First-principles data

Q: What does r²SCAN on HSE06 geometries give for Li on Ga's site next to O on N's site in wurtzite GaN (space group P63mc) (charge 0, spin 1/2, about Cs symmetry, nucleus: Ga with 4 N at 1.93 to 1.95 Å, 1.94 Å from the atom with the most spin) (remark: the isotropic part lacks core polarization; in a test radical the isotropic part was over 25% off the all-electron value)?
A: The isotropic ⁶⁹Ga hyperfine coupling a is -97.8 MHz and the axial ⁶⁹Ga hyperfine coupling b (A∥ = a + 2b) is -0.98 MHz.

Task: estimate the DD-PBE0 on HSE06 geometries result for Fe on Ga's site next to S on O's site in beta-Ga2O3 (space group C2/m) (charge +2, spin 5/2, on the O site with 3 Ga at a mean 1.91 Å and the Ga site with 6 O at a mean 2.00 Å, about C1 symmetry, nucleus: Ga with 4 O at 1.84 to 1.86 Å, 3.37 Å from the atom with the most spin) (remark: the isotropic part lacks core polarization).
Answer: isotropic ⁶⁹Ga hyperfine coupling a 6.75 MHz and axial ⁶⁹Ga hyperfine coupling b (A∥ = a + 2b) 0.85 MHz

Task: estimate the PBEsol on HSE06 geometries result for As on Ga's site next to Be on Ga's site in zinc-blende GaAs (space group F-43m) (charge 0, spin 1/2, about Cs symmetry, nucleus: Ga with 4 As at 2.45 to 2.46 Å, 14.16 Å from the atom with the most spin) (remark: the isotropic part lacks core polarization).
Answer: isotropic ⁶⁹Ga hyperfine coupling a 43.5 MHz and axial ⁶⁹Ga hyperfine coupling b (A∥ = a + 2b) -0.57 MHz